{"formula": "reaction of gaseous SiH2Cl2 with SiH4 to give two molecules of SiH3Cl", "xc": "r2SCAN-D4//ωB97X-D3(BJ)", "remark": "not checked against measurements", "activation enthalpy at 298 K (from separated reactants, singlet path) [kJ/mol]": 165.1}
{"formula": "the gas-phase silylation WBr5 + SiH2Cl2 → W(SiHCl2)Br4 + HBr", "xc": "PBE0-D3(BJ)//ωB97X-D3(BJ)", "remark": "not checked against measurements; strong spin-orbit coupling is left out", "activation enthalpy at 298 K (from separated reactants, doublet path) [kJ/mol]": 90.7}
{"formula": "the gas-phase ligand exchange WCl5 + GeH4 → WHCl4 + GeH3Cl", "xc": "CCSD(T)//ωB97X-D3(BJ)", "remark": "not checked against measurements; strong spin-orbit coupling is left out; its basis overbinds saddles with such heavy atoms, so the barrier is probably too low", "activation enthalpy at 298 K (from separated reactants, doublet path) [kJ/mol]": 67.9}
{"formula": "protolytic elimination of CH4 from B(CH3)3 + PH3 to form CH3B(CH3)PH2 in the gas phase", "xc": "ωB97M-V//ωB97X-D3(BJ)", "remark": "this method missed its lab check on activation energies", "activation enthalpy at 298 K (from separated reactants, singlet path) [kJ/mol]": 118.7}
{"formula": "gas-phase abstraction SiH(N(CH3)2)3 + CH3 → SiH(N(CH2)(CH3))(N(CH3)2)2 + CH4", "xc": "PBE0-D3(BJ)//ωB97X-D3(BJ)", "remark": "the same calculation in ωB97M-V missed its lab check on activation energies", "activation enthalpy at 298 K (from separated reactants, doublet path) [kJ/mol]": 16.0}
{"formula": "gas-phase abstraction Ru(acac)2(CO)2 + CH3 → Ru(CH3C(O)CHC(CH2)O)(acac)(CO)2 + CH4", "case": "acac: acetylacetonate", "xc": "PBE0-D3(BJ)//ωB97X-D3(BJ)", "remark": "the same calculation in ωB97M-V missed its lab check on activation energies", "activation enthalpy at 298 K (from separated reactants, doublet path) [kJ/mol]": 21.1}
{"formula": "metathesis reaction WO2Cl2 + GeH4 → WH(O)2Cl + GeH3Cl in the gas phase", "xc": "r2SCAN-D4//ωB97X-D3(BJ)", "remark": "not checked against measurements", "activation enthalpy at 298 K (from separated reactants, singlet path) [kJ/mol]": 117.7}
{"formula": "vapor-phase oxidative addition (OA) step Co(CO)3 + CH4 → CoH(CH3)(CO)3", "xc": "CCSD(T)//ωB97X-D3(BJ)", "remark": "the same calculation in ωB97M-V missed its lab check on activation energies; a large T1 diagnostic; its basis overbinds saddles with such heavy atoms, so the barrier is probably too low", "activation enthalpy at 298 K (from separated reactants, doublet path) [kJ/mol]": 53.8}
{"formula": "the gas-phase abstraction Cu(Me-amd) + Cl → Cu(CH3NC(CH2)NCH3) + HCl", "case": "Me-amd: N,N'-dimethylacetamidinate", "xc": "PBE0-D3(BJ)//ωB97X-D3(BJ)", "remark": "the same calculation in ωB97M-V missed its lab check on activation energies; the saddle lies below the separated products", "activation enthalpy at 298 K (from separated reactants, doublet path) [kJ/mol]": -41.6}
{"formula": "the gas-phase silylation Sn(N(CH3)2)4 + SiH4 → Sn(N(CH3)2)3(SiH3) + HN(CH3)2", "xc": "r2SCAN-D4//ωB97X-D3(BJ)", "remark": "not checked against measurements", "activation enthalpy at 298 K (from separated reactants, singlet path) [kJ/mol]": 96.3}
{"formula": "the gas-phase ligand exchange Mo(CH2CHCH2)Cp(CO)2 + SiH3N(CH3)2 → Mo(N(CH3)2)Cp(CO)2 + SiH3CH2CHCH2", "xc": "PW6B95-D3(BJ)//ωB97X-D3(BJ)", "remark": "not checked against measurements; a lower saddle may exist", "activation enthalpy at 298 K (from separated reactants, singlet path) [kJ/mol]": 180.8}
{"formula": "the gas-phase ligand exchange SiHCl(CH2CH3)2 + Zn(C2H5)2 → SiH(CH2CH3)3 + Zn(C2H5)Cl", "xc": "r2SCAN-D4//ωB97X-D3(BJ)", "remark": "not checked against measurements", "activation enthalpy at 298 K (from separated reactants, singlet path) [kJ/mol]": 90.2}
{"formula": "the gas-phase protolysis Ti(OH)3Cl + H2O → Ti(OH)4 + HCl", "xc": "ωB97M-V//ωB97X-D3(BJ)", "remark": "this method missed its lab check on activation energies; the saddle lies below the separated products", "activation enthalpy at 298 K (from separated reactants, singlet path) [kJ/mol]": 18.6}
{"formula": "protolytic elimination of HF from RuO(NH2)F3 + NH3 to form RuO(NH2)2F2 in the gas phase", "xc": "PBE0-D3(BJ)//ωB97X-D3(BJ)", "remark": "the same calculation in ωB97M-V missed its lab check on activation energies", "activation enthalpy at 298 K (from separated reactants, singlet path) [kJ/mol]": -27.3}
{"formula": "gas-phase reaction Hf(CH3)2Cp2 + Si(NH2)4 → Hf(CH3)2(NH2)Cp + Si(NH2)3(cyclo[CHCHCHCHCH])", "case": "second reactant: a molecular model of an amino group; surface modeled: silicon nitride", "xc": "ωB97M-V//ωB97X-D3(BJ)", "remark": "not checked against measurements; the saddle lies below the separated products; another of the model's groups binds in the highest saddle, which may lie too low; a lower saddle may exist", "activation enthalpy at 298 K (from separated reactants, singlet path) [kJ/mol]": 136.5}
{"formula": "gas-phase protolysis Pt(CH3)3Cp + N2H4 → Pt(NH2NH)(CH3)2Cp + CH4", "xc": "PBE0-D3(BJ)//ωB97X-D3(BJ)", "remark": "the same calculation in ωB97M-V missed its lab check on activation energies", "activation enthalpy at 298 K (from separated reactants, singlet path) [kJ/mol]": 158.9}
{"formula": "the gas-phase protolysis MgCp2 + HCOOH → Mg(HCOO)Cp + CpH", "xc": "r2SCAN-D4//ωB97X-D3(BJ)", "remark": "the same calculation in ωB97M-V missed its lab check on activation energies", "activation enthalpy at 298 K (from separated reactants, singlet path) [kJ/mol]": -41.2}
{"formula": "metathesis reaction InCl3 + SiH(CH3)3 → InHCl2 + SiCl(CH3)3 in the gas phase", "xc": "CCSD(T)//ωB97X-D3(BJ)", "remark": "not checked against measurements; its basis overbinds saddles with such heavy atoms, so the barrier is probably too low", "activation enthalpy at 298 K (from separated reactants, singlet path) [kJ/mol]": 48.3}
{"formula": "metathesis reaction RuH(O)F3 + BH3 → RuH2(O)F2 + BH2F in the gas phase", "xc": "PW6B95-D3(BJ)//ωB97X-D3(BJ)", "remark": "not checked against measurements; a species has a lower, rearranged form", "activation enthalpy at 298 K (from separated reactants, singlet path) [kJ/mol]": -13.6}
{"formula": "metathesis reaction HfH3(CH3O) + AlH3 → HfH4 + AlH2(CH3O) in the gas phase", "xc": "ωB97M-V//ωB97X-D3(BJ)", "remark": "not checked against measurements; the saddle lies below the separated products", "activation enthalpy at 298 K (from separated reactants, singlet path) [kJ/mol]": -51.0}
{"formula": "gas-phase ligand exchange CpNi(allyl) + SiCl4 → CpNiCl + SiCl3CH2CHCH2", "xc": "r2SCAN-D4//ωB97X-D3(BJ)", "remark": "not checked against measurements; part of the path wasn't followed, so the barrier may be higher", "activation enthalpy at 298 K (from separated reactants, singlet path) [kJ/mol]": 124.9}
{"formula": "the gas-phase protolysis Si(CH3)2(N(CH3)2)(NH2) + NH3 → Si(CH3)(N(CH3)2)(NH2)2 + CH4", "xc": "PW6B95-D3(BJ)//ωB97X-D3(BJ)", "remark": "the same calculation in ωB97M-V missed its lab check on activation energies", "activation enthalpy at 298 K (from separated reactants, singlet path) [kJ/mol]": 192.7}
{"formula": "gas-phase silylation TaH3Cp2 + SiH4 → TaH3(SiH3)Cp + CpH", "xc": "PBE0-D3(BJ)//ωB97X-D3(BJ)", "remark": "not checked against measurements; the saddle lies below the separated products", "activation enthalpy at 298 K (from separated reactants, singlet path) [kJ/mol]": 176.6}
{"formula": "vapor-phase oxidative addition (OA) step Pt(CH3)2(CO) + SiH2Cl2 → Pt(SiH2Cl)(CH3)2Cl(CO)", "xc": "ωB97M-V//ωB97X-D3(BJ)", "remark": "this method missed its lab check on activation energies", "activation enthalpy at 298 K (from separated reactants, singlet path) [kJ/mol]": -20.7}
{"formula": "the gas-phase insertion Pt(CH3)2(CO)2 + SiF2 → Pt(SiF2CH3)(CH3)(CO)2", "xc": "PW6B95-D3(BJ)//ωB97X-D3(BJ)", "remark": "the same calculation in ωB97M-V missed its lab check on activation energies", "activation enthalpy at 298 K (from separated reactants, singlet path) [kJ/mol]": -0.2}
{"formula": "protolytic elimination of H2 from GeH4 + H2O2 to form GeH3OOH in the gas phase", "xc": "r2SCAN-D4//ωB97X-D3(BJ)", "remark": "the same calculation in ωB97M-V missed its lab check on activation energies", "activation enthalpy at 298 K (from separated reactants, singlet path) [kJ/mol]": 152.0}
{"formula": "protolytic elimination of HCl from Ti(CH3)(NH2)Cl2 + NH3 to form Ti(CH3)(NH2)2Cl in the gas phase", "xc": "r2SCAN-D4//ωB97X-D3(BJ)", "remark": "the same calculation in ωB97M-V missed its lab check on activation energies; the saddle lies below the separated products", "activation enthalpy at 298 K (from separated reactants, singlet path) [kJ/mol]": 50.6}
{"formula": "metathesis reaction SnH(CH3)3 + SiH4 → SnH2(CH3)2 + SiH3CH3 in the gas phase", "xc": "PBE0-D3(BJ)//ωB97X-D3(BJ)", "remark": "not checked against measurements", "activation enthalpy at 298 K (from separated reactants, singlet path) [kJ/mol]": 241.4}
{"formula": "metathesis reaction SiH3OCH3 + BH3 → SiH4 + BH2OCH3 in the gas phase", "xc": "r2SCAN-D4//ωB97X-D3(BJ)", "remark": "not checked against measurements", "activation enthalpy at 298 K (from separated reactants, singlet path) [kJ/mol]": -18.6}
{"formula": "silylation channel of the gas-phase MoO2I2 + Si2Cl6 reaction leading to MoO2(SiCl3)I + SiCl3I", "xc": "PBE0-D3(BJ)//ωB97X-D3(BJ)", "remark": "not checked against measurements; a lower saddle may exist", "activation enthalpy at 298 K (from separated reactants, singlet path) [kJ/mol]": 217.9}
{"formula": "protolytic elimination of HF from Ru(NH2)F4 + NH3 to form Ru(NH2)2F3 in the gas phase", "xc": "ωB97M-V//ωB97X-D3(BJ)", "remark": "this method missed its lab check on activation energies", "activation enthalpy at 298 K (from separated reactants, doublet path) [kJ/mol]": -40.3}
{"formula": "the gas-phase protolysis Ru(NH2)2F3 + NH3 → Ru(NH2)3F2 + HF", "xc": "PBE0-D3(BJ)//ωB97X-D3(BJ)", "remark": "the same calculation in ωB97M-V missed its lab check on activation energies", "activation enthalpy at 298 K (from separated reactants, doublet path) [kJ/mol]": -0.5}